First-principles data

## Au4 C3 Ti4 in R-3m
r2SCAN meta-GGA results
bulk modulus B0: 178 GPa

## Ba1 Ir2 P2 in C2/c
r2SCAN meta-GGA results
bulk modulus B0: 141 GPa